At the r2SCAN+U+rVV10 level, zinc indium vanadium chloride (ZnInVCl6) [C2, No. 5] shows a CBM effective mass of 2.10 mₑ. At the r2SCAN level, lanthanum ruthenium carbide (La11Ru12C18) [I-43m, No. 217] shows an E_form of -0.32 eV/atom. At the r2SCAN level, iron zinc phosphide (Fe6ZnP4) [Amm2, No. 38] shows a site-projected magnetic moment of Zn of 0.03 Bohr magnetons. According to r2SCAN+rVV10, hafnium telluride (HfTe) [P4/nmm, No. 129] has an average Bader volume of Hf of 17.3 Å3 and an average Bader volume of Te of 32.2 Å3. According to r2SCAN, NdCu4Ag [F-43m] has an average partial charge on neodymium by Bader partitioning of 1.46 e, an average partial charge on copper by Bader partitioning of -0.27 e and an average partial charge on silver by Bader partitioning of -0.38 e. At the r2SCAN+rVV10 level, Ag2ReCl6 [R-3] shows a me* (∥ ab) of 2.6 mₑ and an electron effective mass along the c axis of 2.8 mₑ. At the r2SCAN level, CCaRu2Si [Cmcm, No. 63] shows a Ca 3d PDOS at EF (states/eV/Ca atom) of 0.31, a Ru 4d PDOS at EF (states/eV/Ru atom) of 1.02, a Si 3p PDOS at EF (states/eV/Si atom) of 0.40 and a C 2p PDOS at EF (states/eV/C atom) of 0.22. At the r2SCAN level, the Ca-La-Zn-Ga compound CaLaZn2Ga2 [P-3m1, No. 164] shows a shear modulus μ of 44.6 GPa, an E of 106 GPa, a ν of 0.18, a density of 5.58 g/cc, a bulk modulus B of 52.4 GPa and a universal anisotropy index A^U of 0.73. At the r2SCAN level, the Sc-Pd-Zn compound ScPd2Zn2 [R-3m, No. 166] (remark: elastically unstable) shows a second-order elastic constant C11 of 184 GPa, a second-order elastic constant C12 of 116 GPa, a second-order elastic constant C13 of 65.9 GPa, a second-order elastic constant C33 of 241 GPa, a second-order elastic constant C44 of -13.6 GPa and a second-order elastic constant C14 of -22.2 GPa. At the r2SCAN level, the Sc-Ir-In compound Sc4Ir2In5 [P2/m, No. 10] shows an E_form of -0.68 eV/atom. At the r2SCAN level, copper manganese gallium selenide (Cu3MnGa2Se6) [Fdd2, No. 43] shows an E_form of -0.57 eV/atom. According to r2SCAN, cesium rubidium osmium fluoride (CsRbOsF6) [P312, No. 149] has a site-projected magnetic moment of Os of 1.03 Bohr magnetons.